We ran PET-OMat-S (machine-learned potential) on Zn replacing B (site 2 of 2) in orthorhombic strontium tetraborate (Pmn2₁, #31) (1 in 16) and found that its substitutional energy is 4.43 eV. When Cd<sub>Al</sub> (next to 6 Al, 2 Fe and 4 La) in orthorhombic LaFeAl<sub>4</sub> (Pmma) (1 in every 16 substituted) is calculated with PBEsol, the substitutional energy is 0.72 eV. We ran r2SCAN+D3(BJ) on Hg<sub>Sb</sub> in paraelectric SbSI (Pnma) (1 in every 8 substituted) and found that its substitutional energy is 1.84 eV. We ran MS-B86bl on C<sub>N</sub> in monoclinic ZnN<sub>2</sub>F<sub>2</sub> (C2/m) (1 in every 14 substituted) (remark: doubtful: it includes the strain energy of another functional's geometry) and found that its substitutional energy is 4.26 eV. When Co<sub>Ir</sub> (9-fold site) in tetragonal Ir<sub>5</sub>Sn<sub>7</sub> (I4mm) (1 in every 15 substituted) is calculated with PBEsol, the substitutional energy is 0.37 eV. When Li<sub>Ga</sub> in tetragonal Ga<sub>2</sub>S<sub>2</sub>Te (I4<sub>1</sub>md) (1 in every 12 substituted) is calculated with PBEsol, the substitutional energy is 0.56 eV. When Zn<sub>Al</sub> in trigonal In<sub>3</sub>AlAsSb<sub>3</sub> (P3m1) (1 in every 4 substituted) is calculated with PET-MAD-S 1.6 (machine-learned potential), the substitutional energy is 0.37 eV. When Na substituting for Pb (site 4 of 4) in Pb7STe6 (C2/m) (1 in 21) is calculated with HSE06, the substitutional energy is -0.29 eV.